Calculated properties

CI$_2$OS [P2$_1$/c] / vdW-DF2 / formation enthalpy -0.47 eV atom⁻¹
BaAgSbO$_4$ [P$\bar{4}$2c] / DFT (LDA) (remark: doubtful: it includes the strain energy of another functional's geometry) / formation enthalpy -1.44 eV atom⁻¹
ScIr2Hf [Fm-3m] / DFT-HSE06 / formation enthalpy -1.16 eV atom⁻¹
Ag$_5$S$_2$Cl [C2/m] / rSCAN (remark: doubtful: it includes the strain energy of another functional's geometry) / formation enthalpy -0.22 eV atom⁻¹